Computed values

Calculations on Ge-Si bond oxidation in an aqueous medium with HO2⁻ as the oxidant (SiGe represented by a GeH(SiH3)F-SiH3 cluster) (3 further explicit waters, etchant at 1 mol/L, multistep oxidation) with LC-ωPBE-D3(BJ)/SMD//B3LYP-D4 (remark: this method missed its lab check; no saddle was found, so a constrained structure stands in for it) yield a Gibbs energy of the first transition state relative to the separated reactants (25 °C) of 25.5 kJ/mol. With HISS, we obtain for Mg on Si's site next to a vacancy of O in alpha-quartz SiO2 in P3221 (net spin 1 μB at charge -1 and 0 μB at charge -2, in a metastable form at charge -2) a mass-weighted displacement ΔQ between the charge states (-1/-2) of 3.06 amu^½ Å and a largest displacement of an atom between the charge states (-1/-2) of 0.36 Å. With r2SCAN+rVV10, we obtain for anatase TiO2 with 2 Y for Ti and 1 W for Ti in 16 formula units (lowest arrangement found, stress-free, space group P1) (remark: not checked against measurements) an effective coordination number of W of 5.6, a largest displacement of W from its ideal site of 0.30 Å, a mean bond length of Y of 2.206 Å, a shortest bond of Y of 2.118 Å, an effective coordination number of Y of 5.8 and a largest displacement of Y from its ideal site of 0.09 Å. With optB86b-vdW on r2SCAN geometries, we obtain for Au impurity in Hf in P63/mmc, #194 (remark: the same calculation in r2SCAN missed its lab check on differences between solutes) an equilibrium activation energy of diffusion by vacancies, from its most stable site of 2.99 eV. Calculations on an O atom (bonded to 4 Hf at 2.04 to 2.56 Å; 3.2 Å from the defect's centre; 4.5 Å into the amorphous HfO2 from the electrode's outer plane) at F on O's site (1.8 Å into the amorphous HfO2 from the electrode's outer plane) in a stack of amorphous HfO2 film with Ti3AlC(001) top and bottom electrodes with PBEsol ΔSCF on r2SCAN geometries (remark: atoms' shifts narrowly missed their lab check; one small model of the interface; the stack's own moments are left out; the shift's zero is unsure by a few tenths of an eV) yield a core-level O 1s binding-energy shift (relative to the mean line 3 to 5.5 Å from the metal in the amorphous HfO2 without the defect) of -0.20 eV, an initial-state part of the O 1s shift (relative to the mean line 3 to 5.5 Å from the metal in the amorphous HfO2 without the defect) of -0.24 eV and a final-state (screening) part of the O 1s shift (relative to the mean line 3 to 5.5 Å from the metal in the amorphous HfO2 without the defect) of 0.04 eV. With rev-vdW-DF2, we obtain for the band of the rock of NH2 bonded to Si (mixed with the bend of CH bonded to two C and Ru; 2 modes per cell) at the reacting site after the step N-H* + Ru(EtCp)(dmpd) → N-Ru(EtCp)* + Hdmpd (dmpd = 2,4-dimethylpentadienyl) on NH2/NH-terminated β-Si3N4(0001) (6.0 NH2 nm⁻², 6.0 NH nm⁻²) (1.5 nm² cell) (remark: such values missed their lab check in r2SCAN+rVV10; the product may have lower forms) a harmonic wavenumber (intensity-weighted mean) of 890 cm-1. Calculations on a C atom (bonded to 4 Si at 1.86 to 1.91 Å; 2.2 Å from the defect's centre; 3.9 Å into the 4H-SiC from the interface at the Si face (0001) of 4H-SiC) at interstitial H (charge -1; 5.2 Å into the 4H-SiC from the interface at the Si face (0001) of 4H-SiC) in a stack of Al2O3 on (0001) 4H-SiC with PBEsol ΔSCF on HSE06 geometries (remark: atoms' shifts narrowly missed their lab check; one small model of the interface) yield a core-level C 1s binding-energy shift (relative to the same atom without the defect) of -0.58 eV, an initial-state part of the C 1s shift (relative to the same atom without the defect) of -0.57 eV and a final-state (screening) part of the C 1s shift (relative to the same atom without the defect) of -0.01 eV. With rev-vdW-DF2, we obtain for the Ru(CH3)F4 adsorbate on the Al/Ru-terminated RuAl(110) facet (remark: some starts fell apart, so it may be short-lived) a shortest bond from adsorbate Ru to surface Ru of 2.38 Å, a shortest bond from adsorbate Ru to surface Al of 3.08 Å, a shortest bond from adsorbate F to surface Al of 1.82 Å, a Ru-C bond length within the adsorbate of 2.07 Å, a longest C-H bond length within the adsorbate of 1.10 Å and a longest Ru-F bond length within the adsorbate of 2.15 Å.